First-principles data

When interstitial H at the intrinsic stacking fault on (111) in C in Fd-3m (charge +1, relative to its lowest site in the bulk) is calculated with PBEsol on rescaled r²SCAN geometries (VASP) (remark: not checked against measurements; a relaxation didn't converge), the E_site at d = 1.0 Å from the fault center (next to 2 C) is -0.185 eV. When interstitial H at the coherent twin boundary on (111) in Au in Fm-3m (relative to its lowest site in the bulk) is calculated with r²SCAN (VASP) (remark: not checked against measurements), the E_site at d = 0.0 Å from the fault center (next to 3 Au) is -0.008 eV, the E_site at d = 1.8 Å from the fault center (next to 4 Au) is -0.030 eV, the E_site at d = 3.0 Å from the fault center (next to 4 Au) is -0.013 eV, the E_site at d = 4.2 Å from the fault center (next to 4 Au) is -0.001 eV and the E_site at d = 7.8 Å from the fault center (next to 4 Au) is 0.001 eV. We ran PBEsol on rescaled r²SCAN geometries (VASP) on Al substituting for Sc at the (111) antiphase boundary in Al₃Sc in Pm-3m, cubic (displacement vector 1/2[1-10], relative to its bulk site) (remark: not checked against measurements; the reference site may not be converged) and found that its site energy at 1.2 Å from the fault center with 11 Al and 1 Sc neighbors is -0.735 eV and its E_site at d = 3.5 Å from the fault center (next to 12 Al) is -0.170 eV. When Ca on Al's site at the intrinsic stacking fault on (111) in AlN in F-43m (charge -1, relative to its site in the bulk on the polar fault's lower-energy side) is calculated with PBEsol on rescaled r²SCAN geometries (VASP) (remark: not checked against measurements; uncertain by about 0.02 eV from the potential step across the fault), the E_seg (hexagonal stacking, 0.3 Å from the fault midplane toward the cation face) is 0.194 eV, the E_site (hexagonal stacking, 2.2 Å from the fault midplane toward the anion face) is 0.059 eV and the relative defect energy ΔE at a cubic (k) site 4.7 Å from the fault mid-plane towards the anion-polar face is -0.071 eV. When He interstitial at the (111) coherent twin boundary in InP in F-43m, cubic (rotation twin, charge state 0, relative to the most stable bulk site) is calculated with HSE06 on r²SCAN geometries (VASP) (remark: not checked against measurements), the site energy at 0.1 Å from the fault center toward the anion face, next to 3 In and 3 P is -0.190 eV. We ran LDA on rescaled PBEsol geometries on the ruthenium impurity atom on the (111) facet of Rh in Fm-3m, cubic (unreconstructed vicinal (332) surface, close-packed B-type steps (triangular microfacet), terrace width 12.3 Å, one Ru per 8.0 Å of step length, relative to Ru substituting for a surface Rh atom at the terrace center) (remark: not checked against measurements) and found that its relative energy of the solute on a step-edge Rh lattice site is 0.11 eV, its E_site (solute replacing top-layer Rh at the step foot) is -0.24 eV, its energy of the adatom site at the step, with the extra Rh atom at its bulk chemical potential is 0.98 eV and its relative energy of the adatom-on-terrace configuration (additional Rh atom taken at the bulk energy per atom) is 2.06 eV. When Li in an interstitial site at the intrinsic (111) stacking fault in InAs in F-43m, cubic (+1 charge state, referenced to its preferred bulk site on the energetically favored side of the polar fault) is calculated with r²SCAN (VASP) (remark: not checked against measurements; uncertain by about 0.005 eV from the potential step across the fault), the site energy at 1.4 Å from the fault center toward the anion face, next to 3 As is 0.169 eV, the defect site energy at a distance of 2.1 Å from the central plane of the fault in the cation-face direction (coordination: 3 As) is 0.159 eV, the site energy at 4.9 Å from the fault center toward the anion face, next to 4 As is 0.019 eV, the relative defect energy ΔE at a site with 4 indium and 6 arsenic neighbours, 4.9 Å from the fault mid-plane on the cation-face side is 0.386 eV, the defect site energy at a distance of 5.8 Å from the central plane of the fault in the cation-face direction (coordination: 4 As) is -0.002 eV and the relative defect energy ΔE at a site with 4 indium and 6 arsenic neighbours, 12.0 Å from the fault mid-plane on the cation-face side is 0.394 eV. When Hg_Cd at the (0001) I2 stacking fault in CdSe in P6₃mc, hexagonal (net charge 0, measured from its energy on the bulk site) is calculated with PBEsol on rescaled r²SCAN geometries (VASP) (remark: not checked against measurements), the E_site at d = 0.4 Å from the fault center (cation-face side, cubic layer) is -0.009 eV and the relative defect energy ΔE at a cubic (k) site 3.1 Å from the fault mid-plane towards the anion-polar face is -0.003 eV. We ran HSE06 on r²SCAN geometries (VASP) on substitutional O on the Ge site at the (111) intrinsic stacking fault in Ge in Fd-3m, cubic (net charge 0, measured from its energy on the bulk site) (remark: not checked against measurements) and found that its site energy at 0.4 Å from the fault center (hexagonal stacking) is -0.121 eV and its site energy at 2.9 Å from the fault center (hexagonal stacking) is -0.014 eV. We ran HSE06 on r²SCAN geometries (VASP) on Ti replacing B at the coherent twin interface with (111) twin plane in BAs in F-43m, cubic (rotational twin, +1 charge state, energy zero at its bulk site on the lower-energy side of the polar interface) (remark: not checked against measurements; uncertain by about 0.005 eV from the potential step across the fault) and found that its E_site (hexagonal stacking, 1.1 Å from the fault midplane toward the anion face) is 0.146 eV and its E_site at d = 1.7 Å from the fault center (cation-face side, cubic layer) is -0.273 eV.